formula	space group	theory	result
Ga4Cu2La3	C2/m, no. 12	DFT (r2SCAN)	plasma frequency 2.70 eV; rms Fermi velocity 3.23 ×10⁵ m/s; resistivity times mean free path 24.6 ×10⁻¹⁶ Ω m²; lowest plasma frequency 1.83 eV; highest plasma frequency 3.38 eV; resistivity times mean free path along best axis 16.5 ×10⁻¹⁶ Ω m²
NaCaSb	P-62m	r²SCAN+rVV10	quadrupole coupling size (Ca) 1.73 MHz; highest NQR line (Ca) 0.370 MHz
Na2PtO6H6	P-3, no. 147	hybrid DFT (HSE06)	computed least direct gap 4.51 eV; computed band gap with spin-orbit coupling 4.48 eV; computed least direct gap with spin-orbit coupling 4.51 eV
ScSr2O3Br	P4/nmm, no. 129	r²SCAN+rVV10 shifted to the HSE06 gap	refractive index at 589 nm (across c) 1.92; refractive index at 589 nm (along c) 1.94
VCo3Se2S2	Cmm2, no. 35	DFT (r2SCAN)	mean Bader charge (Co) 0.61 e; mean Bader charge (V) 1.31 e; mean Bader charge (Se) -0.70 e; mean Bader charge (S) -0.88 e
C21H15NS	P-1, no. 2	r²SCAN+rVV10	energy above hull 193 meV/atom; cohesive energy 5.35 eV/atom; density 1.39 g/cm³
Ag2Au3Zn7	P2/m	DFT (r2SCAN)	resistivity times mean free path along worst axis 22.1 ×10⁻¹⁶ Ω m²
Ta2CoZn2O8	C2/c, no. 15	r²SCAN+U	electron mass (at 24° from [101]) 2.7 m_e; electron mass (at 35° from [10−1]) 4.0 m_e; electron mass (along b) 10 m_e
BiLa4AsSe2	P2/m, no. 10	r²SCAN+rVV10	shear modulus 37.6 GPa; Young's modulus 95.2 GPa; Poisson ratio 0.26; density 6.79 g/cm³; hydrostatic bulk modulus 67.5 GPa; universal anisotropy index 1.7
Ga3Rh4MgSr2	P-4m2, no. 115	DFT (r2SCAN)	unscreened plasma energy of free electrons 3.21 eV; least unscreened plasma energy over polarisations 2.57 eV; lowest plasmon 12.45 eV; plasmonic quality −ε1/ε2 at 633 nm 0.30; sunlight absorbed by an opaque piece 39 %; daylight through a 10 nm film 28 %
C14H17N5OS2Zn	P-1, no. 2	r²SCAN+rVV10	energy of formation -0.1 eV per atom
FeYBaO4	Pnma, no. 62	r²SCAN+U	elastic constant (C11) 237 GPa; elastic constant (C12) 72.9 GPa; elastic constant (C13) 88.6 GPa; elastic constant (C22) 298 GPa; elastic constant (C23) 79.0 GPa; elastic constant (C33) 249 GPa
NbLaCa2O6	R3, no. 146	DFT (r2SCAN)	electron density of states mass 16 m_e; effective density of conduction states at 300 K 1.6e+21 per cm³; distance to the next conduction band 0.01 eV; hole mass 4.7 m_e; hole density of states mass 13 m_e; effective density of valence states at 300 K 1.2e+21 per cm³
NH5VO6P	Pca2_1, no. 29	DFT (r2SCAN)	r2SCAN gap without the coupling 2.70 eV
Sn2InIr	Cmcm, no. 63	DFT (r2SCAN)	electrons per atom (filled shells, Ir 5d) 8.1; band centre from the Fermi level (filled shells, Ir 5d) -3.33 eV; electrons per atom (filled shells, In 5s) 1.3; band centre from the Fermi level (filled shells, In 5s) -5.57 eV; electrons per atom (filled shells, In 5p) 1.8; band centre from the Fermi level (filled shells, In 5p) -4.73 eV
GaNi4Y2Si3	P-4m2, no. 115	DFT (r2SCAN)	colour CIELAB (L*) 74; colour CIELAB (a*) 1; colour CIELAB (b*) 7; colour CIELAB (C*) 7